| Compound | System | Method | Remark | Bond length N-C [Å] | Bond length N-Hf (to the surface) [Å] | Height above the adsorbate-free surface's top heavy atom [Å] |
|---|---|---|---|---|---|---|
| clean monoclinic HfO2(-111) surface | N atom (in C2H6N; bonded to 2 C, and to Hf of the surface) of the adsorbed product of the step Hf(NMe2)4 → Hf(NMe2)3* + NMe2*, surface coverage 0.76 nm⁻² | r2SCAN+rVV10 | the product may have lower forms | 1.45 | 2.08 | 1.3 |